DFT results

crystal & case & theory & remark & O-H(surf)···O hydrogen bond length (shortest, H···O) [Å] & largest change in S-C bond length on adsorption [Å] & largest change in C-O bond length on adsorption [Å] \\
\hline
COS on an amorphous SiO2 film surface with [OH] = 4.1 nm⁻² & non-dissociative adsorption, θ = 0.69 nm⁻² & r2SCAN+rVV10 & one small patch, and a learned potential made the glass; the surface is metastable, as it has a lower form & 1.90 & -0.011 & 0.010 \\